Calculated properties

Ca2Ir3AuGe4 (P-4m2), neutral Au vacancy, 40-atom cell by LDA => average DOS within approximately ±0.4 eV of the Fermi level 0.520 states/eV per atom
Ti3MoSi4 (#6) by GGA-PBEsol => average DOS within approximately ±0.4 eV of the Fermi level 0.599 states/eV per atom
Nb3Mo5 (#229) by GGA-PBEsol => average DOS within approximately ±0.4 eV of the Fermi level 0.563 states/eV per atom
Ta4NbMo3 (#47) by HSE => average DOS within approximately ±0.4 eV of the Fermi level 0.806 states/eV per atom
bct In, Hg(In), 1 in 32 by LDA => average DOS within approximately ±0.4 eV of the Fermi level 0.427 states/eV per atom
Ti6PdIn (#200), neutral V(In), 32-atom cell by BLYP => average DOS within approximately ±0.4 eV of the Fermi level 1.449 states/eV per atom
GeCr2VSe6 (R3) by GGA-PBEsol => average DOS within approximately ±0.4 eV of the Fermi level 0.461 states/eV per atom, spin polarization near EF 68.51 %, largest atomic spin magnetic moment 2.802 Bohr magnetons
LaScAl4 (F-43m) by HSE => average DOS within approximately ±0.4 eV of the Fermi level 0.482 states/eV per atom